DFT results

compound	space group	case	theory	result
HfTi2N2	No. 71	-	DFT (PBEsol)	density of states within about 0.2 eV of the Fermi energy 0.386 states/eV per atom; Hill-averaged shear modulus G_H 141.6 GPa; polycrystalline Young's modulus (Hill) 347.8 GPa; ν (Hill average) 0.228; longitudinal acoustic velocity (polycrystalline average) 6.958 km s⁻¹; polycrystalline transverse sound velocity 4.128 km s⁻¹
theta-Al2Cu	I4/mcm	-	r2SCAN+D3(BJ)	density of states within about 0.2 eV of the Fermi energy 0.316 states/eV per atom
Cu5S4Te	I-4	-	DFT (r2SCAN)	density of states within about 0.2 eV of the Fermi energy 0.771 states/eV per atom
V3B2	P4/mbm	+1.6% biaxial strain in the (001) plane, other dimensions held	DFT (r2SCAN)	density of states within about 0.2 eV of the Fermi energy 0.379 states/eV per atom; energy difference ΔE with respect to the unstrained lattice 10.26 meV/atom; direction-averaged in-plane stress σ_ip (positive for tension) 10.16 GPa
ZrIr2Pd	No. 123	-	DFT (PBEsol)	density of states within about 0.2 eV of the Fermi energy 0.644 states/eV per atom; average v_F 4.835 10⁵ m/s; Hill-averaged shear modulus G_H 140.3 GPa; polycrystalline Young's modulus (Hill) 357.3 GPa; stiffness matrix element C11 407.9 GPa; stiffness matrix element C12 179.6 GPa
BaTiP2	No. 166	in the unit cell of BaHfP2	SCAN+rVV10	density of states within about 0.2 eV of the Fermi energy 0.214 states/eV per atom; average v_F 4.535 10⁵ m/s
Sc2S	No. 164	-	r2SCAN+rVV10	density of states within about 0.2 eV of the Fermi energy 0.882 states/eV per atom
CeGa	No. 63	biaxially strained by +2% in the (001) plane	vdW-DF-cx	density of states within about 0.2 eV of the Fermi energy 3.392 states/eV per atom; average v_F 0.686 10⁵ m/s; near-E_F spin polarization 72.06 %; highest spin magnetic moment among all atomic sites 0.724 μB